DFT (PBE) gives In2Ga4PSb3As2 in Pm a ΔH_mix relative to In2Ga4PAs5 (Pm) and In2Ga4PSb5 (Pm) of 26.63 meV/atom.